First-principles data

With r2SCAN, we obtain for Sc2Cu3Si [P63/mmc] a formation energy from the elements of -0.46 eV atom⁻¹.
Calculations on tetragonal CeTcIrSi₂ [#119] with r2SCAN yield a calculated Eg (with SOC) of 0.00 eV.
Calculations on rhombohedral Pt₃IrS₈ [#166] with r2SCAN+rVV10 yield a volume-specific absorption cross-section σ_abs/V of a small sphere in H₂O (400–700 nm) of 8.8 μm²/μm³ and a volume-specific absorption cross-section σ_abs/V of a small sphere in H₂O (700–1350 nm) of 3.9 μm²/μm³.
With r2SCAN+rVV10, we obtain for monoclinic Cs₂NdTmSe₄ [#10] a formation energy from the elements of -2.02 eV atom⁻¹.
With r2SCAN+rVV10, we obtain for cubic Cs₂NaErCl₆ [#225] (remark: 4f levels left out) an energy above the convex hull of 0.0 meV per atom and a crystallographic density Dx of 3.74 g/cc.
With r2SCAN, we obtain for tetragonal Sr₂CuAu₄Sn₃ [#115] an average Sr Bader charge of 1.45 e, an average Cu Bader charge of 0.09 e, an average Au Bader charge of -1.00 e and an average Sn Bader charge of 0.33 e.
Calculations on MgIrP [P21/c] with r2SCAN yield an Ir–P nearest-neighbor distance of 2.28 Å and a Mg–Ir nearest-neighbor distance of 2.77 Å.
Calculations on NaTlCaF6 [P42nm] with r2SCAN yield a calculated Eg^dir of 4.47 eV and a calculated Eg (with SOC) of 4.37 eV.